First-principles data

Crystal & System & Functional & Remark & Result \\
\hline
H-covered Si(001)-2×1 with rebonded SB steps & reaction GeH2(g) + H* → GeH3* (insertion in a surface bond) at a surface Si atom that is rebonded to a step, 4.73 nm² cell & transition-state theory on RPBE//r²SCAN+rVV10 & not checked against measurements & log10 r (r in s⁻¹ per free site), from the gas phase at 1 Torr and 600 °C 3.5; log10 r (r in s⁻¹ per free site), from the gas phase at 1 Torr and 800 °C 3.4; log10 r (r in s⁻¹ per free site), from the gas phase at 1 Torr and 1000 °C 3.3; log₁₀ of the first-order rate constant for reaction from the adsorbed state, in s⁻¹, at 400 °C 12.2; log₁₀ of the first-order rate constant for reaction from the adsorbed state, in s⁻¹, at 600 °C 12.3; log₁₀ of the first-order rate constant for reaction from the adsorbed state, in s⁻¹, at 800 °C 12.4 \\
α-quartz SiO$_2$(0001) with a geminal silanol density of 9.7 × 10^14 OH/cm² & etch step (*O)Si(OH)3 + HCOOH(g) → *OH + Si(OCHO)(OH)3(g) (HCOOH breaking the last Si-O back bond; once the site has reacted with 1 H2O), cell area 1.44 nm² & transition-state theory on HSE06-D3(BJ)//r²SCAN+rVV10 & r2SCAN+rVV10 missed its lab check on barriers & log10 r (r in s⁻¹ per free site) from the gas phase at 1 Torr, 250 °C -16.5; log10 r (r in s⁻¹ per free site) from the gas phase at 1 Torr, 600 °C -9.9; log10 of the first-order rate constant in s⁻¹ for reaction of the adsorbed reactant at 25 °C -29.1; log10 of the first-order rate constant in s⁻¹ for reaction of the adsorbed reactant at 250 °C -11.9; log10 of the first-order rate constant in s⁻¹ for reaction of the adsorbed reactant at 600 °C -2.7 \\
clean (2×1)-reconstructed Si$_{0.75}$Ge$_{0.25}$(001) & reaction SiH4(g) → SiH3* + H* (dissociative adsorption) at the two atoms of one dimer (bare Si and bare Si), surface supercell of 2.41 nm² & transition-state theory on RPBE//r²SCAN+rVV10 & r2SCAN+rVV10 missed its lab check on barriers; one random arrangement of the alloy & log10 r (r in s⁻¹ per free site), from the gas phase at 1 Torr and 400 °C -0.1; log10 r (r in s⁻¹ per free site), from the gas phase at 1 Torr and 600 °C 0.6; log10 r (r in s⁻¹ per free site), from the gas phase at 1 Torr and 800 °C 1.1; log10 r (r in s⁻¹ per free site), from the gas phase at 1 Torr and 1000 °C 1.5 \\
H/Si(110) surface, H-covered everywhere but the reaction site & reaction Si2H6(g) → Si2H5* + H* (dissociative adsorption; Si2H5 goes to the Ge atom and H to the Si atom) at two bonded surface atoms (bare Si and bare Ge), surface supercell of 1.25 nm² & transition-state theory on rev-vdW-DF2//r²SCAN+rVV10 & r2SCAN+rVV10 missed its lab check on barriers & log10 r (r in s⁻¹ per free site), from the gas phase at 1 Torr and 400 °C 1.0; log10 r (r in s⁻¹ per free site), from the gas phase at 1 Torr and 600 °C 1.2; log10 r (r in s⁻¹ per free site), from the gas phase at 1 Torr and 800 °C 1.3; log10 r (r in s⁻¹ per free site), from the gas phase at 1 Torr and 1000 °C 1.5; log₁₀ of the first-order rate constant for reaction from the adsorbed state, in s⁻¹, at 400 °C 9.0; log₁₀ of the first-order rate constant for reaction from the adsorbed state, in s⁻¹, at 600 °C 9.7 \\
clean monoclinic HfO$_2$($\bar{1}$11) surface & etch step NF3(g) → F (on 1 Hf) + NF2 (on 1 Hf) (NF3 breaking its N-F bond), cell area 1.31 nm² & transition-state theory on RPBE//r²SCAN+rVV10 & not checked against measurements & log10 r (r in s⁻¹ per free site) from the gas phase at 1 Torr, 25 °C -7.7; log10 r (r in s⁻¹ per free site) from the gas phase at 1 Torr, 250 °C -3.4; log10 r (r in s⁻¹ per free site) from the gas phase at 1 Torr, 600 °C -0.8 \\
H/Ge(100)-(2×1) with H-Ge-Ge-H dimers & etch step (*Ge)2(*GeH)GeH + HF(g) → (*Ge)(*GeH)GeHF + *GeH (HF breaking the Ge-Ge back bond), in-plane cell area of 1.28 nm² & transition-state theory on RPBE//r²SCAN+rVV10 & r2SCAN+rVV10 missed its lab check on barriers & log₁₀ of the barrier-crossing rate (s⁻¹ per free site) from the gas phase at 25 °C and 1 Torr -24.2; log₁₀ of the barrier-crossing rate (s⁻¹ per free site) from the gas phase at 250 °C and 1 Torr -12.5; log₁₀ of the barrier-crossing rate (s⁻¹ per free site) from the gas phase at 600 °C and 1 Torr -6.1 \\